With transition-state theory on rev-vdW-DF2//r2SCAN+rVV10 (no better than guessing on published processes), we obtain for the initial uptake of bis(ethylbenzene)molybdenum after the inhibitor aniline (100 Pa; a full layer wherever it stays) on clean Mo(110) surface versus an a-SiO₂ surface with 4.1 OH groups per nm² (precursor at 10 Pa) (remark: this method missed its lab check on sticking probabilities; first steps on ideal surfaces, not a film's selectivity; one patch of a glass that a learned potential made; the limits are for a further step that takes 1 s or no time; the slab has a lower form; this approach missed its lab check on selectivity; uptake on Mo(110) is rough; uptake on SiO2 is rough) a log10 uptake-rate ratio, Mo(110) over SiO₂, at 150 °C (lower bound) of -20.4, a log10 uptake-rate ratio, Mo(110) over SiO₂, at 250 °C (lower bound) of -16.6, a log10 uptake-rate ratio, Mo(110) over SiO₂, at 350 °C (lower bound) of -14.0, a maximum log10 ratio of uptake rates, Mo(110) over SiO₂, at 150 °C (upper bound) of -18.1, a maximum log10 ratio of uptake rates, Mo(110) over SiO₂, at 250 °C (upper bound) of -12.1 and a maximum log10 ratio of uptake rates, Mo(110) over SiO₂, at 350 °C (upper bound) of -7.9.